First-principles data

Mo in Im-3m, Al-P complex formed by replacing two Mo atoms with one Al and one P, supercell of 108 sites, pair distance 4.47 Å, ideal sites 4.46 Å apart, 2 shared host neighbours
functional: r2SCAN
remark: this method missed its lab check on indium's pairs in Cu and Ag; may not be converged with the k-mesh
E_bind (> 0 attractive, < 0 repulsive): 0.002 eV

Ru in P63/mmc, W-O pair (W on Ru's site and interstitial O), 96-site supercell, 2.81 Å apart, sharing 3 host neighbours, O beside 4 Ru
functional: PBEsol on rescaled r²SCAN geometries
remark: not checked against measurements; the interaction reaches far, so further shells and periodic images may matter
E_bind (> 0 attractive, < 0 repulsive): -0.070 eV

Cu in Fm-3m, Zn-F complex formed by replacing two Cu atoms with one Zn and one F, 108-site cell, d = 3.94 Å (sites 3.57 Å apart), no host neighbours in common
functional: RPBE on rescaled r²SCAN geometries
remark: the same calculation in r2SCAN missed its lab check on indium's pairs in Cu and Ag
E_bind (> 0 attractive, < 0 repulsive): 0.015 eV